DFT results

CuAgZnGeS4 in I-4; DFT (LDA); volume 19.0 Å3/atom
Sr2Au in Fm-3m; DFT (r2SCAN) (remark: without LO-TO splitting); ω_max(Γ) 124 cm-1